First-principles data

TbZn3P3 in P63/mmc by r2SCAN meta-GGA → D$_{calc}$ 5.49 g/cm3, signed distance to the hull of all other phases (positive above) -20 meV atom⁻¹
(001)-oriented YAuTe$_{2}$ surface in P$\bar{4}$2$_{1}$m, slab: large by r2SCAN meta-GGA → r²SCAN adsorption energy of O 0.682 eV
PrAgGa2 in R-3m by r2SCAN meta-GGA → enthalpy of formation -0.48 eV per atom
(110)-oriented Pd$_{4}$B surface in C2/c by r2SCAN meta-GGA → surface energy σ 1.61 J/m²
Co$_{3}$Pd$_{5}$ in P4/mmm by r2SCAN meta-GGA → D$_{calc}$ 10.81 g/cm3, signed distance to the hull of all other phases (positive above) 23 meV atom⁻¹, cohesive energy 4.34 eV per atom, total density of states (TDOS) at E$_{F}$ 0.79 per eV per atom
thallous fluoride (TlF) in Pbcm by r²SCAN+rVV10 → D$_{calc}$ 9.07 g/cm3, signed distance to the hull of all other phases (positive above) -239 meV atom⁻¹, cohesive energy 3.51 eV per atom [lab value: density 8.23 g/cm³ (277 K), cohesive energy 582 kJ/mol, or 3.02 eV per atom (heats of formation)]
Hf2Ti3Ga4 in Cmcm, (001) surface by r2SCAN meta-GGA (remark: perhaps lowered by a distortion) → surface energy σ 1.83 J/m²
ZnTi$_{2}$V$_{2}$N$_{3}$ in P6$_{3}$/mmc by r2SCAN meta-GGA → D$_{calc}$ 5.94 g/cm3, cohesive energy 5.68 eV per atom, total density of states (TDOS) at E$_{F}$ 0.201 per eV per atom
Nb$_{4}$VSi$_{3}$ in I4/mcm by r2SCAN meta-GGA → shear modulus G 135 GPa, Young's modulus (Y) 333 GPa
Pb23SnO24 in Amm2 by HSE06+D3 → computed VBM–CBM gap 1.56 eV
(100)-oriented cubic double perovskite Ba$_{2}$CaMoO$_{6}$ surface by the study of adsorption in HSE06+D4 (starting from r²SCAN's structures) → HSE06-D4 adsorption energy of CO -0.44 eV
ZnSiAsP in Cc by r2SCAN meta-GGA → shear modulus G 54 GPa, Young's modulus (Y) 134 GPa
Li$_{3}$LaAs$_{2}$ in P$\bar{3}$m1 by HSE06 hybrid DFT → computed direct gap E$_{g}$^dir 1.39 eV, computed E$_{gap}$ with SO coupling 0.79 eV
Fe64NiSi63 in Pm-3m by r2SCAN meta-GGA (remark: the magnetic order is undecided) → magnetic moment per atom 0.02 μ_B/atom
Ta$_{5}$Ga$_{2}$Ge in I4/mcm by r2SCAN meta-GGA → D$_{calc}$ 14.00 g/cm3, signed distance to the hull of all other phases (positive above) 43 meV atom⁻¹, cohesive energy 6.51 eV per atom, total density of states (TDOS) at E$_{F}$ 0.56 per eV per atom
Al$_{4}$As$_{3}$N in P$\bar{4}$3m by r2SCAN meta-GGA → D$_{calc}$ 3.80 g/cm3, signed distance to the hull of all other phases (positive above) 253 meV atom⁻¹, cohesive energy 4.09 eV per atom
(110)-oriented LiPt$_{3}$ surface in Pm$\bar{3}$m by r2SCAN meta-GGA → electron work function 4.83 eV
(001)-oriented Zr$_{2}$Ti$_{3}$Si$_{4}$ surface in P2$_{1}$/c by r2SCAN meta-GGA → surface energy σ 2.30 J/m²
(100)-oriented TmPt$_{2}$Si surface in Pnma by r2SCAN meta-GGA → surface energy σ 1.67 J/m²
Cu$_{2}$CdGeTeS$_{3}$ in Cm by the study of doping limits (r²SCAN, against HSE06's band edges) → n-type doping limit below the conduction band minimum 0.45 eV, p-type doping limit above the VBM 0.14 eV, lower of the two doping limits, each measured into the gap from its band edge 0.14 eV
B20 chromium monosilicide by r2SCAN meta-GGA (remark: the magnetic order is undecided) → site magnetic moment (max.) 2.04 μ_B, net magnetization 0.28 T, magnitude of the spin polarization at the Fermi level 6 %, energy change from FM to the most stable non-FM ordering -21 meV per magnetic atom
rock-salt barium monoxide, La$_{\mathrm{Ba}}$ by a hydrogen-like model (on r²SCAN's band mass) (remark: a hydrogen-like estimate) → donor ionization energy 0.00 eV, deepest defect energy level (above the VBM or below the CBM, whichever is closer) 0.00 eV
TiIrBe$_{2}$ in Fm$\bar{3}$m by r2SCAN meta-GGA → D$_{calc}$ 9.47 g/cm3, signed distance to the hull of all other phases (positive above) 135 meV atom⁻¹, cohesive energy 5.45 eV per atom, total density of states (TDOS) at E$_{F}$ 0.30 per eV per atom
(11$\bar{2}$0)-oriented La$_{8}$GaAl$_{7}$O$_{24}$ surface in R$\bar{3}$, against: InP by band alignment (HSE06, as a correction to r²SCAN) (remark: about 1.0 eV more on a face of like energy) → E$_{CBM}$ − E$_{CBM}$(InP) at the HSE06 level 2.30 eV